DFT results

Task: estimate the r2SCAN result for Mg2ZnBN3 (P63/mmc).
Answer: mean electron effective mass 0.25 electron masses

Task: estimate the r2SCAN result for In2Ga3Al2P7 (R3m) (+0.75% uniaxial strain along [1-100]) (remark: doubtful).
Answer: mean electron effective mass 0.38 electron masses